First-principles data

Q: What does r2SCAN give for titanium incorporated on the tin sublattice in SnS₂ (I4₁/amd) (1 out of 8)?
A: The cell parameter a is 7.340 angstrom, the c-axis length is 10.36 angstrom, the mean dopant–neighbour distance over the 6 closest atoms is 2.475 angstrom and the volume change per atom is -1.701 %.

Task: estimate the PBE+D3(BJ) result for ZrTiS₂Se₂ (P3m1) (with -3% equibiaxial strain applied parallel to (0001)).
Answer: cell parameter a 3.456 angstrom and c-axis length 11.77 angstrom